DFT results

compound, space group, system, theory, remark, interatomic distance of the most elongated La-O neighbor pair at 24.5% applied shear strain [Å], interatomic distance of the most elongated La-O neighbor pair at 28% applied shear strain [Å], interatomic distance of the most elongated La-O neighbor pair at 31.5% applied shear strain [Å], interatomic distance of the most elongated La-O neighbor pair at 35% applied shear strain [Å], interatomic distance of the most elongated La-O neighbor pair at 38.5% applied shear strain [Å], interatomic distance of the most elongated La-O neighbor pair at 42% applied shear strain [Å]
trigonal La2O3, P-3m1, "A-type structure, in shear on (0001) along [-12-10], other stresses relaxed", r²SCAN, "the structure may change to another form before the highest stress; the indices depend on the axes' setting, which may be turned 180° about c from the usual one", 3.630, 3.766, 3.892, 4.005, 4.108, 4.198